{"compound": "LaPt2Ga", "space_group": "P63/mmc", "method": "PET-OMAD-S (machine-learned potential)", "remark": "without LO-TO splitting", "ω_max(Γ) [cm⁻¹]": 182}
{"compound": "Sc4AgCu2Ga", "space_group": "R-3m", "method": "DFT-PBEsol", "remark": "without LO-TO splitting", "ω_max(Γ) [cm⁻¹]": 227}
{"compound": "Ta5Sn", "space_group": "Cmmm", "method": "DFT-PBEsol", "remark": "without LO-TO splitting", "ω_max(Γ) [cm⁻¹]": 213}
{"compound": "Sc2FeC2", "space_group": "C2/m", "method": "SevenNet-l3i5 (machine-learned potential)", "remark": "without LO-TO splitting", "ω_max(Γ) [cm⁻¹]": 676}
{"compound": "SnGe4Si", "space_group": "I-4m2", "method": "DFT-PBEsol", "remark": "without LO-TO splitting", "ω_max(Γ) [cm⁻¹]": 370}
{"compound": "Mg2TaPt3", "space_group": "P4/mmm", "method": "DFT-PBEsol", "remark": "without LO-TO splitting", "ω_max(Γ) [cm⁻¹]": 311}
{"compound": "BaBF5", "space_group": "Pmn21", "method": "DFT-PBEsol", "remark": "without LO-TO splitting", "ω_max(Γ) [cm⁻¹]": 1151}
{"compound": "Cs2MoOCl5", "space_group": "I4mm", "method": "DFT-PBEsol", "remark": "without LO-TO splitting", "ω_max(Γ) [cm⁻¹]": 953}
{"compound": "Cu2ZnSnSeTe3", "space_group": "Cm", "method": "PET-OMAD-S (machine-learned potential)", "remark": "without LO-TO splitting", "ω_max(Γ) [cm⁻¹]": 203}
{"compound": "Fe2PtNi", "space_group": "I-4m2", "method": "PET-OMat-S (machine-learned potential)", "remark": "without LO-TO splitting", "ω_max(Γ) [cm⁻¹]": 240}
{"compound": "Zr6NO2", "space_group": "Pnnm", "method": "DFT-PBEsol", "remark": "without LO-TO splitting", "ω_max(Γ) [cm⁻¹]": 516}
{"compound": "FeIr2Pd", "space_group": "R-3m", "method": "SevenNet-l3i5 (machine-learned potential)", "remark": "without LO-TO splitting", "ω_max(Γ) [cm⁻¹]": 189}
{"compound": "BaCaFeN2", "space_group": "C2/m", "method": "PET-OMat-S (machine-learned potential)", "remark": "not the ground state; without LO-TO splitting", "ω_max(Γ) [cm⁻¹]": 630}
{"compound": "WCoPt2", "space_group": "I4/mmm", "method": "EAM (force field)", "remark": "without LO-TO splitting", "ω_max(Γ) [cm⁻¹]": 210}
{"compound": "SiSTe", "space_group": "P21/c", "method": "PET-OMAD-S+D3(BJ) (machine-learned potential)", "remark": "without LO-TO splitting", "ω_max(Γ) [cm⁻¹]": 557}
{"compound": "La2YO3", "space_group": "P-3m1", "method": "SevenNet-0 (machine-learned potential)", "remark": "without LO-TO splitting", "ω_max(Γ) [cm⁻¹]": 394}
{"compound": "Ti4FeRh", "space_group": "P4/mmm", "method": "PET-OMat-S (machine-learned potential)", "remark": "without LO-TO splitting", "ω_max(Γ) [cm⁻¹]": 348}
{"compound": "Ta2Rh2In", "space_group": "I4/mmm", "method": "DFT-PBEsol", "remark": "without LO-TO splitting", "ω_max(Γ) [cm⁻¹]": 201}
{"compound": "Mg2CdZn2Se5", "space_group": "Imm2", "method": "MACE-MPA-0 (machine-learned potential)", "remark": "without LO-TO splitting", "ω_max(Γ) [cm⁻¹]": 280}
{"compound": "Ag2CdSiTe4", "space_group": "I-42m", "method": "DFT-PBEsol", "remark": "without LO-TO splitting", "ω_max(Γ) [cm⁻¹]": 344}
{"compound": "Ba2PN3", "space_group": "P-1", "method": "DFT-PBEsol", "remark": "without LO-TO splitting", "ω_max(Γ) [cm⁻¹]": 909}
{"compound": "La4RuIr", "space_group": "Cmmm", "method": "DFT-PBEsol", "remark": "without LO-TO splitting", "ω_max(Γ) [cm⁻¹]": 169}
{"compound": "SrCuZn3", "space_group": "Cmcm", "method": "PET-OMat-S (machine-learned potential)", "remark": "without LO-TO splitting", "ω_max(Γ) [cm⁻¹]": 181}
{"compound": "Zr3NbC2N2", "space_group": "P-6m2", "method": "DFT-PBEsol", "remark": "without LO-TO splitting", "ω_max(Γ) [cm⁻¹]": 686}
{"compound": "FePtCu2", "space_group": "P4mm", "method": "DFT-PBEsol", "remark": "without LO-TO splitting", "ω_max(Γ) [cm⁻¹]": 263}
{"compound": "NbVMo2", "space_group": "Fm-3m", "method": "DFT-PBEsol", "remark": "without LO-TO splitting", "ω_max(Γ) [cm⁻¹]": 277}
{"compound": "Pb2CdTe3", "space_group": "Immm", "method": "DFT-PBEsol", "remark": "without LO-TO splitting", "ω_max(Γ) [cm⁻¹]": 114}
{"compound": "Co3CuAl4", "space_group": "P4/mmm", "method": "DFT-PBEsol", "remark": "without LO-TO splitting", "ω_max(Γ) [cm⁻¹]": 406}
{"compound": "SrCuRhSb2", "space_group": "P4/nmm", "method": "PET-OMAD-S (machine-learned potential)", "remark": "without LO-TO splitting", "ω_max(Γ) [cm⁻¹]": 214}
{"compound": "Fe2Co2Al", "space_group": "R-3m", "method": "EAM (force field)", "remark": "without LO-TO splitting", "ω_max(Γ) [cm⁻¹]": 346}
{"compound": "ZrGe2O6", "space_group": "P-31m", "method": "rigid-ion Morse (force field)", "remark": "without LO-TO splitting", "ω_max(Γ) [cm⁻¹]": 913}
{"compound": "MnRuCoSn", "space_group": "F-43m", "method": "MACE-MPA-0 (machine-learned potential)", "remark": "without LO-TO splitting", "ω_max(Γ) [cm⁻¹]": 209}